Calculated properties

PBE+D3(BJ) run on monoclinic MgZn2Si3N6 [Cm] finished: ΔE_mix vs. R3m ZnSiN2 and R3m MgSiN2 = -9.463 meV/atom